DFT results

| Compound | Symmetry | System | Method | Remark | Result |
|---|---|---|---|---|---|
| BaLaNi2As2 | P-3m1, trigonal | Sb_As center, substitution level 1/8 | HSE06 hybrid DFT | doubtful: it includes the strain energy of another functional's geometry | ΔE_sub 0.56 eV |
| TaMo3Se8 | Pm, monoclinic | - | rVV10 | - | E_form -0.63 eV atom⁻¹ |